HSE06 ΔSCF on r2SCAN+rVV10 geometries run on hydroxylated monoclinic HfO2 (-111) facet with 2.3 terminal OH and 2.3 μ-OH groups per nm², C atom (in C6H15O3Si; bonded to 3 H and C; one of 3 alike) of the adsorbed product of the step O-H* + Si(OEt)4 → O-Si(OEt)3* + EtOH, coverage 0.76 per nm² (remark: its lab check passed, but had no case like this; the product may have lower forms) finished: BE(C 1s) relative to E_vac of the surface prior to adsorption (single-line experimental calibration) = 289.72 eV
PBEsol ΔSCF on r2SCAN+rVV10 geometries run on amorphous Al2O3 surface at a coverage of 7.2 OH per nm², C atom (bonded to H and 2 N; one of 2 alike) of intact adsorbed 1,2,4-triazole, coverage 0.90 per nm² (remark: one small patch, and a learned potential made the glass; the surface is metastable, as it has a lower form; less sure, as electrons probably drifted into a level that the hole pulls down) finished: BE(C 1s) relative to E_vac of the surface prior to adsorption (single-line experimental calibration) = 292.01 eV
RPBE ΔSCF on r2SCAN+rVV10 geometries run on bare C54-TiSi2(001), C atom (in C2H6NSn; bonded to 3 H and N) of reacted Sn(NMe2)4 (split into C2H6NSn (on Si and Ti), 2 × C2H6N (on Ti) and C2H6N (on Si)), coverage 0.64 per nm² (remark: its lab check passed, but had no case like this; the thin slab distorts; the surface is metastable, as it has a lower form; other products may be lower; the hole is probably overscreened in this small cell; a charge-transfer final state, so the main line may lie higher) finished: binding energy Eb of the carbon 1s level with respect to the Fermi energy after calibration to one experimental line = 285.99 eV
r2SCAN ΔSCF on r2SCAN+rVV10 geometries run on (101) face of alpha-cristobalite SiO2 carrying 4.9 hydroxyls per square nanometre as single silanols, C atom (in C4H10Ga; bonded to 2 H, C and Ga; one of 2 alike) of the adsorbed product of the step O-H* + GaEt3 → O-GaEt2* + C2H6, coverage 0.61 per nm² (remark: its lab check passed, but had no case like this; the product may have lower forms) finished: BE(C 1s) relative to E_vac of the surface prior to adsorption (single-line experimental calibration) = 289.12 eV
HSE06 ΔSCF on r2SCAN+rVV10 geometries run on bare amorphous InGaZnO4, C atom (bonded to 3 H and C; C-C 1.53 Å; one of 3 alike) of intact adsorbed SiH3(NiPr2), coverage 0.86 per nm² (remark: its lab check passed, but had no case like this; one small patch, and a learned potential made the glass; partly dissociated, with a bond stretched by over 18%; at best metastable, as a reacted form is lower; a bond of the surface opens) finished: BE(C 1s) relative to E_vac of the surface prior to adsorption (single-line experimental calibration) = 291.11 eV
HSE06 ΔSCF on r2SCAN+rVV10 geometries run on β-Si3N4(0001) with 6.0 NH2 and 6.0 NH per nm², C atom (in C9H24HfN3; bonded to 3 H and C; one of 3 alike) of the adsorbed product of the step N-H* + Hf(NEtMe)4 → N-Hf(NEtMe)3* + HNEtMe, coverage 0.67 per nm² (remark: its lab check passed, but had no case like this; the product may have lower forms) finished: BE(C 1s) relative to E_vac of the surface prior to adsorption (single-line experimental calibration) = 288.72 eV
RPBE ΔSCF on r2SCAN+rVV10 geometries run on clean TiN(100) slab, C atom (bonded to 3 H and C) of intact adsorbed EtI, coverage 0.86 per nm² (remark: its lab check passed, but had no case like this) finished: binding energy Eb of the carbon 1s level with respect to the Fermi energy after calibration to one experimental line = 286.16 eV
PBEsol ΔSCF on r2SCAN+rVV10 geometries run on Mo(110) slab with a p(2×1) array of O adatoms in threefold-coordinated hollows (½ monolayer), C atom (bonded to O and W, and to 3 Mo of the surface) of intact adsorbed W(CO)6, coverage 0.89 per nm² (remark: its lab check passed, but had no case like this; at best metastable, as a reacted form is lower) finished: binding energy Eb of the carbon 1s level with respect to the Fermi energy after calibration to one experimental line = 284.71 eV